First-principles data

Compound & Symmetry & Case & Method & Remark & Smallest-magnitude principal value of the ⁴⁵Sc hyperfine tensor [MHz] & Principal ⁴⁵Sc hyperfine coupling constant (second largest in magnitude) [MHz] & Principal ⁴⁵Sc hyperfine coupling constant (largest in magnitude) [MHz] & Core-polarization contribution to the ⁴⁵Sc isotropic hyperfine coupling constant [MHz] \\
\hline
monoclinic ZrO$_2$ & P2$_1$/c & ($\mathrm{Nb_{Zr}}$ + $\mathrm{Sc_{Zr}}$) complex, charge +1, spin 1/2, about C1 symmetry, nucleus: Sc with 7 O at 2.12 to 2.31 Å, part of the defect, 2.2 Å from the atom with the most spin & HSE & transition-metal guests' couplings missed their lab check; a lower, rearranged state exists & -11.0 & -12.6 & -13.0 & 1.06 \\